DFT results

With r2SCAN, we obtain for a face-centered cubic random alloy of composition Ag0.75Cu0.25 a mean q_Bader(Cu) of 0.10 e and a mean q_Bader(Ag) of -0.03 e.